Simulation summary

Crystal & Case & Method & Remark & Result \\
\hline
a-In-Zn-O (cation ratio In:Zn = 1:1) & Zn atom (bonded to 4 O; 3.51 Å from the defect) at interstitial H (charge -1; as H on metal; nearest metals Zn at 1.7 Å, In at 1.8 Å, In at 3.1 Å, Zn at 3.1 Å and In at 3.3 Å) & DFT (r2SCAN) & such values missed their lab check; a learned potential made the glass; usually not the lowest form at this charge; includes a lasting rearrangement of the glass & quadrupole coupling C_Q of ⁶⁷Zn -22.0 MHz; field-gradient asymmetry η 0.29 \\
gas-phase ligand-exchange reaction Ga(CH3)3 + SiH(CH3)3 → GaH(CH3)2 + Si(CH3)4 & - & transition-state theory with Eckart tunneling on PBE0-D3(BJ)//ωB97X-D3(BJ) & not checked against measurements & log10 of the rate constant in cm³ molecule⁻¹ s⁻¹ (100 °C, high-pressure limit) -30.9; log10 of the rate constant in cm³ molecule⁻¹ s⁻¹ (200 °C, high-pressure limit) -27.7; log10 of the rate constant in cm³ molecule⁻¹ s⁻¹ (300 °C, high-pressure limit) -25.5; log10 of the rate constant in cm³ molecule⁻¹ s⁻¹ (400 °C, high-pressure limit) -23.9 \\